1. trigonal InGaAlSb3 (space group P3m1): rSCAN computed direct gap E_g,dir 0.164 eV
2. orthorhombic AlGa2PAs2 (space group Imm2): PET-OMat-S (machine-learned potential) formation enthalpy -0.4 eV per atom
3. rhombohedral Sn2PbSi2 (space group R3m), fixed Sn2GeSi2 cell: PBEsol average nearest-neighbor distance 2.516 Å, average distance from the Pb site to its 4 nearest neighbors 2.651 Å
4. tetragonal Ag2Hf2O5 (space group P4/mmm): LDA formation enthalpy -2.5 eV per atom
5. triclinic HfGeZr2O8 (space group P1), +1.5% uniaxial deformation along [100], cell otherwise fixed: PBE average nearest-neighbor distance 1.969 Å, minimum distance from Ge to its nearest neighbors 1.835 Å, longest Ge–X distance (X = first-shell neighbor) 1.939 Å
6. MoAsBr (space group R3m), at 2 GPa: PBE+D3(BJ) (remark: without LO-TO splitting) top zone-centre optical mode 312 cm-1
7. orthorhombic TbY2FeGe2 (space group Pnma): PBE mean atomic volume 23 Å³ per atom
8. MnPdCo2Ni4 (space group Pmm2): PBEsol computed E_g 0.0 eV
9. low quartz (SiO2), under uniaxial strain of -1.5% in the [1-100] direction: PBEsol lowest zone-center optical phonon frequency (negative if imaginary) 120.6 cm-1, one-third of the trace of the high-frequency dielectric tensor 2.498, directionally averaged long-wavelength refractive index 1.581; vs experiment: unstrained SiO2 (quartz, P3121): refractive index 1.553 (at 589.3 nm, 293 K); unstrained SiO2 (α-quartz, P3121): electronic permittivity 2.4
10. orthorhombic Cd3CTe (space group Pmmm), at 1 gigapascals: PBEsol+SOC DOS within ~0.2 eV of E_F 0.238 states/eV per atom
11. Mo6InS8 Chevrel phase, -1.5% (0001) biaxial strain: PBEsol mean atomic volume 18 Å³ per atom
12. rhombohedral SrAl2ZrO6 (space group R32): PBEsol mean atomic volume 10 Å³ per atom
13. monoclinic Al3P2As (space group Cc): PBEsol formation enthalpy -0.5 eV per atom
14. monoclinic ZnSnO2 (space group Pm), at 16 gigapascals: HSE06 computed E_g 0.0 eV
15. monoclinic Ga5Al3N8 (space group Cm), under uniaxial strain of -1% in the [001] direction: PET-OMat-S (machine-learned potential) mean atomic volume 11 Å³ per atom
16. cubic SrTiO3 (space group Pm-3m), +1.5% (001) biaxial strain: PBEsol strain energy 5.852 meV atom⁻¹, average in-plane normal stress (+ tensile, − compressive) 5.438 GPa
17. GeC (space group Cm), +1.2% uniaxial strain along [010]: PBE computed E_g 0.0 eV
18. ScAlP2 (space group P3m1): LDA incompressibility 76 GPa
19. B2 RuAl (space group Pm-3m), +1.2% uniaxial strain along [110]: PBEsol (remark: without LO-TO splitting) top zone-centre optical mode 328 cm-1
20. cubic TaMo (space group Pm-3m), shear strain of +3.6% between the [001] and [110] directions: PBE lowest zone-center optical phonon frequency (negative if imaginary) 216.8 cm-1
21. HgPSeS2, atomically thin sheet: HSE06@PBE computed E_g 2.7 eV
22. GaBiO3 (space group R-3c): MACE-MPA-0 (machine-learned potential) mean atomic volume 12 Å³ per atom
23. Cr4Sn2CN (space group P-3m1): PET-OMat-S (machine-learned potential) lowest zone-center optical phonon frequency (negative if imaginary) 62.14 cm-1
24. orthorhombic TaVO4 (space group Cmmm), fixed TaNbO4 cell: PBE net magnetization 0.3 Bohr magnetons per atom